According to DFT-LDA, a 2D sheet of WMoS2Te2 (space group Cm, monoclinic) (number of layers: 2) (remark: doubtful) has an electron affinity of 5.93 eV.
According to r2SCAN+rVV10, a 2D sheet of GeSb2SeTe3 (space group R3m, rhombohedral) (number of layers: 2) (remark: doubtful) has an electron affinity of 5.15 eV.
According to r2SCANh, the (010) face of TlVO3 (space group Pbcm, orthorhombic) (21.9-Å-thick slab) has an electron affinity of 4.03 eV.
At the SCAN level, a film, in (100) orientation, of ZrO2 (thickness of about 8 Å, with substitution of the outermost O by Se) shows an electron affinity of 4.55 eV.
According to GGA-PBE, the (11-20) face of CdZnAsI (space group R3m, rhombohedral) (6.6-Å-thick slab) has an electron affinity of 3.63 eV.
At the DFT-LDA level, a film, in (0001) orientation, of MgTiO3 (ca. 9 Å thick) shows an electron affinity of 2.73 eV.
According to PBEsol+D3, a 2D sheet of CdCl2 (space group R-3m, rhombohedral) (number of layers: 3) has an electron affinity of 4.11 eV.
At the WC level, the (10-10) face of 2H-Ge (slab thickness 13.9 Å, H-passivated) shows an electron affinity of 3.57 eV.
At the PBEsol+D3(BJ) level, the (010) face of CdAs (space group Pbca, orthorhombic) (11.7-Å-thick slab) shows an electron affinity of 4.20 eV.
According to GGA-PBE, a V_S^{×} center (site 3 of 3) in a sheet of ordered PtSe0.25S1.75 (cell size N_atoms = 36) (remark: doubtful) has an electron affinity of 5.07 eV.
At the GGA-PBEsol level, the (11-20) face of SnPbSSe (space group P3m1, trigonal) (8.1-Å-thick slab) (remark: doubtful: the cells may differ in a second way, such as a distortion that only some of them made, so their differences needn't come from the stated change) shows an electron affinity of 3.89 eV.
According to GGA-PBEsol, the (001) surface of CdSnO3 (space group C2/m) (21.1 Å film) has an electron affinity of 6.13 eV.
According to GGA-PBEsol, the (11-20) surface of Li2NbBiO6 (space group R-3) (5.2 Å film) has an electron affinity of 5.57 eV.
At the r²SCAN level, the (11-20) face of La2SSe2 (space group P-6m2, hexagonal) (7.0-Å-thick slab) shows an electron affinity of 2.54 eV.
At the HSE06@PBE level, the (100) face of HfGeO4 (space group Cmmm, orthorhombic) (9.8-Å-thick slab) shows an electron affinity of 6.82 eV.
According to HSE06@PBE, the (100) face of CsPbBr3 (space group I4/mcm, tetragonal) (8.3-Å-thick slab) has an electron affinity of 3.26 eV.